Q: What does ωB97M-V//PBE0-D3(BJ) give for the gas-phase reaction [TiI4]2 → 2 TiI4 (remark: not checked against measurements; the dimer is a loose pair)?
A: The dissociation enthalpy (T = 298 K) is 20.8 kJ/mol, the ΔG (298 K, 1 bar) is -29 kJ/mol, the ΔG (500 K, 1 bar) is -68 kJ/mol and the ΔG (700 K, 1 bar) is -107 kJ/mol.

Task: estimate the ωB97M-V//PBE0-D3(BJ) result for the gas-phase reaction [Hf(NMe2)4]2 → 2 Hf(NMe2)4 (remark: not checked against measurements).
Answer: dissociation enthalpy (T = 298 K) 76.5 kJ/mol, ΔG (298 K, 1 bar) -8 kJ/mol, ΔG (500 K, 1 bar) -61 kJ/mol and ΔG (700 K, 1 bar) -111 kJ/mol

Task: estimate the ωB97M-V//PBE0-D3(BJ) result for the gas-phase reaction [ZnHI]2 → 2 ZnHI (remark: not checked against measurements).
Answer: dissociation enthalpy (T = 298 K) 60.6 kJ/mol, ΔG (298 K, 1 bar) 21 kJ/mol, ΔG (500 K, 1 bar) -8 kJ/mol and ΔG (700 K, 1 bar) -37 kJ/mol

Task: estimate the CCSD(T)//PBE0-D3(BJ) result for the gas-phase reaction [LaI3]2 → 2 LaI3 (remark: not checked against measurements).
Answer: dissociation enthalpy (T = 298 K) 209.4 kJ/mol

Task: estimate the PBE0-D3(BJ) result for the gas-phase reaction [NbH5]2 → 2 NbH5 (remark: not checked against measurements).
Answer: dissociation enthalpy (T = 298 K) 295.5 kJ/mol and ΔrS(298 K, 1 bar) 182 J/(mol K)

Q: What does r2SCAN-D4//PBE0-D3(BJ) give for the gas-phase reaction [AlH2F]2 → 2 AlH2F (remark: not checked against measurements)?
A: The dissociation enthalpy (T = 298 K) is 188.3 kJ/mol.

Task: estimate the r2SCAN-D4//PBE0-D3(BJ) result for the gas-phase reaction [Y(tBu)3]2 → 2 Y(tBu)3 (remark: not checked against measurements).
Answer: dissociation enthalpy (T = 298 K) 171.8 kJ/mol

Q: What does ωB97M-V//PBE0-D3(BJ) give for the gas-phase reaction [Cd(NEt2)2]2 → 2 Cd(NEt2)2 (remark: not checked against measurements)?
A: The dissociation enthalpy (T = 298 K) is 147.0 kJ/mol, the ΔG (298 K, 1 bar) is 77 kJ/mol, the ΔG (500 K, 1 bar) is 30 kJ/mol and the ΔG (700 K, 1 bar) is -16 kJ/mol.

Q: What does ωB97M-V//PBE0-D3(BJ) give for the gas-phase reaction [AgBr]2 → 2 AgBr (remark: not checked against measurements)?
A: The dissociation enthalpy (T = 298 K) is 184.2 kJ/mol, the ΔG (298 K, 1 bar) is 142 kJ/mol, the ΔG (500 K, 1 bar) is 112 kJ/mol and the ΔG (700 K, 1 bar) is 82 kJ/mol.

Task: estimate the ωB97M(2)//PBE0-D3(BJ) result for the gas-phase reaction [AlMe2F]2 → 2 AlMe2F.
Answer: dissociation enthalpy (T = 298 K) 180.0 kJ/mol

Task: estimate the r2SCAN-D4//PBE0-D3(BJ) result for the gas-phase reaction [Ga(OEt)]2 → 2 Ga(OEt) (remark: not checked against measurements).
Answer: dissociation enthalpy (T = 298 K) 127.5 kJ/mol

Q: What does ωB97M-V//PBE0-D3(BJ) give for the gas-phase reaction [InMeCl2]2 → 2 InMeCl2?
A: The dissociation enthalpy (T = 298 K) is 131.8 kJ/mol, the ΔG (298 K, 1 bar) is 82 kJ/mol, the ΔG (500 K, 1 bar) is 45 kJ/mol and the ΔG (700 K, 1 bar) is 9 kJ/mol.